First-principles data

Task: estimate the LDA on PBEsol geometries result for random substitution of tantalum by germanium in Ta [Im-3m, cubic] (6.0 for every 100 atomic sites of the perfect crystal).
Answer: N(EF) 1.1 states/(eV atom)

Task: estimate the r²SCAN+rVV10//rev-vdW-DF2 result for the reaction Al(N(CH3)2)2* + CuI* → Al(N(CH3)2)2I* + Cu* on Al/Cu-terminated θ-CuAl2(101) (remark: the same calculation in rev-vdW-DF2 missed its lab check; the surface itself rearranges).
Answer: barrier height from the separately adsorbed reactants 0.36 eV